When the O_{N} defect (site 2 of 2) in beta-Si₃N₄ (site fraction 1/16) is calculated with GGA-PBE, the substitution energy is 1.03 eV.
We ran GGA-PBEsol on Ga substituting for Si (next to 4 Pt, 3 Ti and 2 Zr) in ZrTiPt2Si2 (Pmn21) (1 in 8) and found that its substitution energy is 0.90 eV.
We ran r²SCAN on the Al_{Si} defect in sinoite (Si₂N₂O) (site fraction 1/12) and found that its substitution energy is 1.84 eV.
When C substituting for Se in HfSiSe (P4/nmm) (under -1% of biaxial strain in the (001) plane, 1 in 16) is calculated with GGA-PBEsol (remark: doubtful), the substitution energy is 3.51 eV.
We ran rev-vdW-DF2 on the Sb_{W} defect in hexagonal ordered W₀.₅Mo₀.₅Se₂ (P6̄m2) (+2.4% biaxial strain in the (0001) plane, 1/4 doping) and found that its substitution energy is 4.25 eV.
When the Sn_{Tl} defect in hexagonal Tl (P6₃/mmc) (site fraction 1/36) is calculated with r²SCAN (remark: doubtful: it includes the strain energy of another functional's geometry), the substitution energy is 0.24 eV.
We ran GGA-PBE on the P_{N} defect (next to 2 Nb and 4 Ti) in tetragonal Ti₂Nb₂CN₃ (I4/mmm) (site fraction 1/12) (remark: doubtful: it includes the strain energy of another functional's geometry) and found that its substitution energy is 2.79 eV.
When the Al_{Sn} defect in cubic AgSn₂ (Fm3̄m) (site fraction 1/16) is calculated with GGA-PBEsol, the substitution energy is 0.22 eV.
We ran GGA-PBE on the P_{Se} defect in rock-salt YSe (Fm3̄m) (site fraction 1/16) and found that its substitution energy is -0.30 eV.
We ran SevenNet-l3i5 (machine-learned potential) on the B_{C} defect (site 5 of 5) in rhombohedral ordered Sn₀.₂Si₀.₈C (R3m) (site fraction 1/15) and found that its substitution energy is 1.39 eV.
We ran r²SCAN on the P_{C} defect in hexagonal Nb₃CN₂ (P6̄m2) (site fraction 1/4) (remark: doubtful: it includes the strain energy of another functional's geometry) and found that its substitution energy is 0.52 eV.
When the Au_{Cd} defect in tetragonal ordered Zn₀.₅Cd₀.₅GeP₂ (I4̄) (site fraction 1/4) is calculated with AM05 (remark: doubtful: it includes the strain energy of another functional's geometry), the substitution energy is 0.55 eV.